Calculated properties

Task: estimate the DFT (r2SCAN) result for an In atom (with a share of the trapped electrons; neighbours O at 2.10, 2.20, 2.27 and 2.29 Å; nearest metal In at 2.83 Å; 3.26 Å from the defect) at interstitial H (charge -1; as a hydroxyl; nearest metals In at 2.6 Å, In at 2.7 Å, In at 2.9 Å, In at 3.2 Å and In at 3.2 Å) in In2O3 in the amorphous phase (remark: not checked against measurements; a learned potential made the glass; metals trap two of the electrons, and in HSE06 such forms are almost never as stable as charge +1; includes a lasting rearrangement of the glass; without the cell's charged background, about 0.2 eV higher per unit of positive charge; with the core hole its sign may differ).
Answer: initial-state In 1s binding-energy shift (relative to its element's mean in the defect-free film) 0.35 eV and initial-state In 1s binding-energy shift (relative to the same atom without the defect) 0.26 eV

Task: estimate the DFT (r2SCAN) result for an In atom (bonded to 6 O; 2.81 Å from the defect) at interstitial H (charge +1; as a hydroxyl; nearest metals In at 2.6 Å, Ga at 2.7 Å, In at 2.7 Å, In at 2.8 Å and In at 2.8 Å) in amorphous multicomponent oxide with In, Ga and Zn cations in a mole ratio of 3:1:1 (remark: not checked against measurements; a learned potential made the glass; without the cell's charged background, about 0.2 eV higher per unit of positive charge; with the core hole its sign may differ).
Answer: initial-state In 1s binding-energy shift (relative to its element's mean in the defect-free film) 0.17 eV and initial-state In 1s binding-energy shift (relative to the same atom without the defect) 0.28 eV

Task: estimate the DFT (r2SCAN) result for an In atom (bonded to 4 O; 3.55 Å from the defect) at an O vacancy holding two H (charge 0; as two H on metals; the missing O was bonded to 3 In and 1 Ga; nearest metals Ga at 2.1 Å, In at 2.2 Å, In at 2.2 Å, In at 2.3 Å and In at 3.6 Å) in indium gallium oxide (amorphous, 3 In per 1 Ga) (remark: not checked against measurements; a learned potential made the glass; with the core hole its sign may differ).
Answer: initial-state In 1s binding-energy shift (relative to its element's mean in the defect-free film) 0.14 eV and initial-state In 1s binding-energy shift (relative to the same atom without the defect) -0.07 eV

Q: What does DFT (r2SCAN) give for an In atom (bonded to 6 O; 3.98 Å from the defect) at an O vacancy holding one H (charge -1; as H on metal; the missing O was bonded to 1 In and 2 Ga; nearest metals Ga at 1.7 Å, Ga at 1.9 Å, In at 2.2 Å, In at 3.2 Å and Ga at 3.5 Å) in indium gallium oxide (amorphous, 1 In per 2 Ga) (remark: not checked against measurements; a learned potential made the glass; the structure isn't a minimum in HSE06; metals trap two of the electrons, and in HSE06 such forms are almost never as stable as charge +1; without the cell's charged background, about 0.2 eV higher per unit of positive charge; with the core hole its sign may differ)?
A: The initial-state In 1s binding-energy shift (relative to its element's mean in the defect-free film) is -0.38 eV and the initial-state In 1s binding-energy shift (relative to the same atom without the defect) is 0.12 eV.

Task: estimate the DFT (r2SCAN) result for an In atom (bonded to 6 O; 3.04 Å from the defect) at interstitial H (charge -1; as a hydroxyl; nearest metals Zn at 2.4 Å, In at 2.5 Å, Zn at 2.8 Å, Zn at 2.8 Å and Zn at 2.9 Å) in indium zinc oxide (amorphous, 2 In per 1 Zn) (remark: not checked against measurements; a learned potential made the glass; it may ionize in a larger cell; metals trap two of the electrons, and in HSE06 such forms are almost never as stable as charge +1; includes a lasting rearrangement of the glass; without the cell's charged background, about 0.2 eV higher per unit of positive charge; with the core hole its sign may differ).
Answer: initial-state In 1s binding-energy shift (relative to its element's mean in the defect-free film) -0.04 eV and initial-state In 1s binding-energy shift (relative to the same atom without the defect) -0.14 eV

Task: estimate the DFT (r2SCAN) result for an In atom (bonded to 5 O; 3.12 Å from the defect) at interstitial H (charge -1; as H on metal; nearest metals In at 1.8 Å, In at 2.3 Å, In at 2.5 Å, In at 3.1 Å and In at 3.1 Å) in indium zinc oxide (amorphous, 5 In per 1 Zn) (remark: not checked against measurements; a learned potential made the glass; usually not the lowest form at this charge; includes a lasting rearrangement of the glass; without the cell's charged background, about 0.2 eV higher per unit of positive charge; with the core hole its sign may differ).
Answer: initial-state In 1s binding-energy shift (relative to its element's mean in the defect-free film) 0.15 eV and initial-state In 1s binding-energy shift (relative to the same atom without the defect) -0.15 eV

Q: What does DFT (r2SCAN) give for an In atom (bonded to 5 O and 1 H; to 6 O without the defect; 2.19 Å from the defect) at interstitial H (charge -1; as H on metal; nearest metals Ga at 1.7 Å, In at 2.2 Å, In at 2.8 Å, Ga at 2.9 Å and Ga at 3.1 Å) in indium gallium oxide (amorphous, 2 In per 1 Ga) (remark: not checked against measurements; a learned potential made the glass; the structure isn't a minimum in HSE06; usually not the lowest form at this charge; without the cell's charged background, about 0.2 eV higher per unit of positive charge; with the core hole its sign may differ)?
A: The initial-state In 1s binding-energy shift (relative to its element's mean in the defect-free film) is 0.12 eV and the initial-state In 1s binding-energy shift (relative to the same atom without the defect) is 0.56 eV.

Q: What does DFT (r2SCAN) give for an In atom (bonded to 6 O; 2.60 Å from the defect) at interstitial H (charge -1; as a hydroxyl; nearest metals Ga at 2.3 Å, Ga at 2.6 Å, In at 2.6 Å, In at 2.9 Å and Ga at 3.1 Å) in amorphous In-Ga oxide (In:Ga = 1:1) (remark: not checked against measurements; a learned potential made the glass; metals trap two of the electrons, and in HSE06 such forms are almost never as stable as charge +1; includes a lasting rearrangement of the glass; without the cell's charged background, about 0.2 eV higher per unit of positive charge; with the core hole its sign may differ)?
A: The initial-state In 1s binding-energy shift (relative to its element's mean in the defect-free film) is -0.03 eV and the initial-state In 1s binding-energy shift (relative to the same atom without the defect) is 0.16 eV.

Task: estimate the DFT (r2SCAN) result for an In atom (bonded to 5 O; 3.07 Å from the defect) at an O vacancy holding one H (charge -1; as H on metal; the missing O was bonded to 1 In, 1 Ga and 1 Zn; nearest metals Ga at 1.5 Å, In at 1.8 Å, Zn at 2.1 Å, In at 3.6 Å and In at 3.6 Å) in amorphous multicomponent oxide with In, Ga and Zn cations in a mole ratio of 2:1:1 (remark: not checked against measurements; a learned potential made the glass; it may ionize in a larger cell; metals trap two of the electrons, and in HSE06 such forms are almost never as stable as charge +1; without the cell's charged background, about 0.2 eV higher per unit of positive charge; with the core hole its sign may differ).
Answer: initial-state In 1s binding-energy shift (relative to its element's mean in the defect-free film) -0.37 eV and initial-state In 1s binding-energy shift (relative to the same atom without the defect) 0.00 eV

Task: estimate the DFT (r2SCAN) result for an In atom (bonded to 6 O; 3.11 Å from the defect) at an O vacancy holding one H (charge -1; as H on metal; the missing O was bonded to 1 In, 1 Ga and 1 Zn; nearest metals In at 1.7 Å, Ga at 1.8 Å, Ga at 2.7 Å, Ga at 3.1 Å and In at 3.7 Å) in amorphous multicomponent oxide with In, Ga and Zn cations in a mole ratio of 3:2:1 (remark: not checked against measurements; a learned potential made the glass; metals trap two of the electrons, and in HSE06 such forms are almost never as stable as charge +1; includes a lasting rearrangement of the glass; without the cell's charged background, about 0.2 eV higher per unit of positive charge; with the core hole its sign may differ).
Answer: initial-state In 1s binding-energy shift (relative to its element's mean in the defect-free film) -0.06 eV and initial-state In 1s binding-energy shift (relative to the same atom without the defect) 0.12 eV

Task: estimate the DFT (r2SCAN) result for an In atom (bonded to 4 O; 3.74 Å from the defect) at an O vacancy (charge +2; the missing O was bonded to 2 Ga and 1 Zn; nearest metals Zn at 2.6 Å, Ga at 2.9 Å, Ga at 3.0 Å, Zn at 3.1 Å and Zn at 3.2 Å) in amorphous multicomponent oxide with In, Ga and Zn cations in a mole ratio of 1:1:2 (remark: not checked against measurements; a learned potential made the glass; includes a lasting rearrangement of the glass; without the cell's charged background, about 0.2 eV higher per unit of positive charge; with the core hole its sign may differ).
Answer: initial-state In 1s binding-energy shift (relative to its element's mean in the defect-free film) 0.56 eV and initial-state In 1s binding-energy shift (relative to the same atom without the defect) 0.12 eV

Task: estimate the DFT (r2SCAN) result for an In atom (bonded to 6 O; 3.01 Å from the defect) at an O vacancy with one H 3.7 Å away (charge +1; as H on metal; the missing O was bonded to 3 In and 1 Zn; the metals nearest to the vacant site are Zn at 1.6 Å, In at 2.1 Å, In at 2.6 Å, Zn at 3.0 Å and In at 3.0 Å) in amorphous In-Ga-Zn oxide (In:Ga:Zn = 5:1:3) (remark: not checked against measurements; a learned potential made the glass; without the cell's charged background, about 0.2 eV higher per unit of positive charge; with the core hole its sign may differ).
Answer: initial-state In 1s binding-energy shift (relative to its element's mean in the defect-free film) 0.00 eV and initial-state In 1s binding-energy shift (relative to the same atom without the defect) -0.23 eV

Task: estimate the DFT (r2SCAN) result for an In atom (bonded to 6 O; to 5 O without the defect; 2.70 Å from the defect) at interstitial H (charge -1; as a hydroxyl; nearest metals In at 2.6 Å, Zn at 2.7 Å, In at 2.7 Å, Zn at 2.9 Å and Zn at 2.9 Å) in indium zinc oxide (amorphous, 1 In per 3 Zn) (remark: not checked against measurements; a learned potential made the glass; it may ionize in a larger cell; metals trap two of the electrons, and in HSE06 such forms are almost never as stable as charge +1; includes a lasting rearrangement of the glass; without the cell's charged background, about 0.2 eV higher per unit of positive charge; with the core hole its sign may differ).
Answer: initial-state In 1s binding-energy shift (relative to its element's mean in the defect-free film) 0.04 eV and initial-state In 1s binding-energy shift (relative to the same atom without the defect) 0.16 eV

Q: What does DFT (r2SCAN) give for an In atom (bonded to 6 O; 3.71 Å from the defect) at an O vacancy holding one H (charge -1; as H on metal; the missing O was bonded to 2 In, 1 Ga and 1 Zn; nearest metals Zn at 2.0 Å, In at 2.2 Å, In at 2.3 Å, Ga at 2.5 Å and Ga at 3.3 Å) in amorphous multicomponent oxide with In, Ga and Zn cations in a mole ratio of 4:1:1 (remark: not checked against measurements; a learned potential made the glass; it may ionize in a larger cell; metals trap two of the electrons, and in HSE06 such forms are almost never as stable as charge +1; without the cell's charged background, about 0.2 eV higher per unit of positive charge; with the core hole its sign may differ)?
A: The initial-state In 1s binding-energy shift (relative to its element's mean in the defect-free film) is -0.16 eV and the initial-state In 1s binding-energy shift (relative to the same atom without the defect) is 0.00 eV.

Task: estimate the DFT (r2SCAN) result for an In atom (bonded to 5 O; 3.75 Å from the defect) at interstitial H (charge -1; as H on metal; nearest metals In at 1.8 Å, In at 2.2 Å, Zn at 2.4 Å, Ga at 3.1 Å and Ga at 3.3 Å) in amorphous InGaZnO4 (remark: not checked against measurements; a learned potential made the glass; usually not the lowest form at this charge; includes a lasting rearrangement of the glass; without the cell's charged background, about 0.2 eV higher per unit of positive charge; with the core hole its sign may differ).
Answer: initial-state In 1s binding-energy shift (relative to its element's mean in the defect-free film) -0.12 eV and initial-state In 1s binding-energy shift (relative to the same atom without the defect) 0.08 eV

Task: estimate the DFT (r2SCAN) result for an In atom (bonded to 5 O; 2.28 Å from the defect) at an O vacancy (charge 0; the missing O was bonded to 2 In, 1 Ga and 1 Zn; nearest metals Zn at 1.4 Å, In at 1.8 Å, In at 2.3 Å, Ga at 2.7 Å and Ga at 3.8 Å) in amorphous multicomponent oxide with In, Ga and Zn cations in a mole ratio of 2:3:1 (remark: not checked against measurements; a learned potential made the glass; with the core hole its sign may differ).
Answer: initial-state In 1s binding-energy shift (relative to its element's mean in the defect-free film) 0.26 eV and initial-state In 1s binding-energy shift (relative to the same atom without the defect) 0.20 eV

Q: What does DFT (r2SCAN) give for an In atom (neighbours O at 2.07, 2.13, 2.20 and 2.21 Å; H at 1.83 Å; nearest metal Ga at 2.94 Å; 1.83 Å from the defect) at interstitial H (charge -1; as H on metal; nearest metals In at 1.8 Å, In at 2.0 Å, Zn at 2.4 Å, Zn at 2.7 Å and In at 3.2 Å) in amorphous multicomponent oxide with In, Ga and Zn cations in a mole ratio of 2:1:2 (remark: not checked against measurements; a learned potential made the glass; usually not the lowest form at this charge; without the cell's charged background, about 0.2 eV higher per unit of positive charge; with the core hole its sign may differ)?
A: The initial-state In 1s binding-energy shift (relative to its element's mean in the defect-free film) is 0.13 eV and the initial-state In 1s binding-energy shift (relative to the same atom without the defect) is -0.19 eV.

Q: What does DFT (r2SCAN) give for an In atom (bonded to 6 O; 3.80 Å from the defect) at an O vacancy (charge 0; the missing O was bonded to 3 Ga; nearest metals Ga at 1.5 Å, Ga at 2.0 Å, Ga at 2.1 Å, In at 3.5 Å and Ga at 3.7 Å) in indium gallium oxide (amorphous, 1 In per 5 Ga) (remark: not checked against measurements; a learned potential made the glass; with the core hole its sign may differ)?
A: The initial-state In 1s binding-energy shift (relative to its element's mean in the defect-free film) is 0.07 eV and the initial-state In 1s binding-energy shift (relative to the same atom without the defect) is 0.01 eV.

Task: estimate the DFT (r2SCAN) result for an In atom (bonded to 6 O; 3.86 Å from the defect) at an O vacancy holding one H (charge -1; as H on metal; the missing O was bonded to 1 In and 2 Zn; nearest metals Zn at 1.8 Å, Zn at 2.0 Å, In at 2.1 Å, In at 3.3 Å and Ga at 3.4 Å) in amorphous multicomponent oxide with In, Ga and Zn cations in a mole ratio of 3:1:2 (remark: not checked against measurements; a learned potential made the glass; it may ionize in a larger cell; metals trap two of the electrons, and in HSE06 such forms are almost never as stable as charge +1; without the cell's charged background, about 0.2 eV higher per unit of positive charge; with the core hole its sign may differ).
Answer: initial-state In 1s binding-energy shift (relative to its element's mean in the defect-free film) 0.20 eV and initial-state In 1s binding-energy shift (relative to the same atom without the defect) -0.03 eV

Q: What does DFT (r2SCAN) give for an In atom (bonded to 5 O and 1 H; to 6 O without the defect; 2.32 Å from the defect) at an O vacancy holding one H (charge +1; as H on metal; the missing O was bonded to 2 In and 1 Ga; nearest metals Ga at 2.0 Å, In at 2.3 Å, In at 2.7 Å, Zn at 3.7 Å and Ga at 3.8 Å) in amorphous multicomponent oxide with In, Ga and Zn cations in a mole ratio of 10:1:1 (remark: not checked against measurements; a learned potential made the glass; without the cell's charged background, about 0.2 eV higher per unit of positive charge; with the core hole its sign may differ)?
A: The initial-state In 1s binding-energy shift (relative to its element's mean in the defect-free film) is 0.73 eV and the initial-state In 1s binding-energy shift (relative to the same atom without the defect) is 0.55 eV.

Q: What does DFT (r2SCAN) give for an In atom (bonded to 5 O; 2.79 Å from the defect) at interstitial H (charge -1; as H on metal; nearest metals Zn at 1.7 Å, Ga at 1.9 Å, Ga at 2.8 Å, In at 2.8 Å and Zn at 2.9 Å) in amorphous multicomponent oxide with In, Ga and Zn cations in a mole ratio of 1:3:6 (remark: not checked against measurements; a learned potential made the glass; usually not the lowest form at this charge; without the cell's charged background, about 0.2 eV higher per unit of positive charge; with the core hole its sign may differ)?
A: The initial-state In 1s binding-energy shift (relative to its element's mean in the defect-free film) is -0.09 eV and the initial-state In 1s binding-energy shift (relative to the same atom without the defect) is 0.14 eV.

Task: estimate the DFT (r2SCAN) result for an In atom (bonded to 4 O; to 5 O without the defect; 2.16 Å from the defect) at an O vacancy (charge 0; the missing O was bonded to 2 In and 1 Zn; nearest metals In at 1.7 Å, In at 2.2 Å, Zn at 2.4 Å, In at 3.0 Å and In at 3.1 Å) in amorphous multicomponent oxide with In, Ga and Zn cations in a mole ratio of 2:1:3 (remark: not checked against measurements; a learned potential made the glass; with the core hole its sign may differ).
Answer: initial-state In 1s binding-energy shift (relative to its element's mean in the defect-free film) 0.34 eV and initial-state In 1s binding-energy shift (relative to the same atom without the defect) 0.47 eV

Task: estimate the DFT (r2SCAN) result for an In atom (bonded to 5 O; to 6 O without the defect; 2.79 Å from the defect) at an O vacancy holding one H (charge +1; as H on metal; the missing O was bonded to 3 In and 1 Zn; nearest metals Zn at 1.8 Å, In at 2.2 Å, In at 2.3 Å, In at 2.8 Å and In at 2.9 Å) in indium zinc oxide (amorphous, 1 In per 1 Zn) (remark: not checked against measurements; a learned potential made the glass; without the cell's charged background, about 0.2 eV higher per unit of positive charge; with the core hole its sign may differ).
Answer: initial-state In 1s binding-energy shift (relative to its element's mean in the defect-free film) 0.24 eV and initial-state In 1s binding-energy shift (relative to the same atom without the defect) 0.11 eV

Task: estimate the DFT (r2SCAN) result for an In atom (bonded to 5 O; to 6 O without the defect; 3.49 Å from the defect) at interstitial H (charge -1; as a hydroxyl; nearest metals Zn at 2.4 Å, Ga at 2.6 Å, Zn at 2.6 Å, Ga at 2.7 Å and Zn at 2.8 Å) in amorphous In-Ga-Zn oxide (In:Ga:Zn = 1:1:4) (remark: not checked against measurements; a learned potential made the glass; the structure isn't a minimum in HSE06; it may ionize in a larger cell; metals trap two of the electrons, and in HSE06 such forms are almost never as stable as charge +1; includes a lasting rearrangement of the glass; without the cell's charged background, about 0.2 eV higher per unit of positive charge; with the core hole its sign may differ).
Answer: initial-state In 1s binding-energy shift (relative to its element's mean in the defect-free film) -0.06 eV and initial-state In 1s binding-energy shift (relative to the same atom without the defect) 0.14 eV